Computed values

DFT-PBEsol gives the band of the bend of OH bonded to Hf and Si (one mode per cell) at the reacting site after the step O-HfCl3* + H2Se → O-HfCl2(SeH)* + HCl (earlier: HfCl4 binds at O-H and loses Cl as HCl) on α-cristobalite SiO2(101) with 4.9 single silanols per nm² (1.6 nm² cell) (remark: such values missed their lab check in r2SCAN+rVV10; the product may have lower forms) a harmonic wavenumber of 1132 cm-1.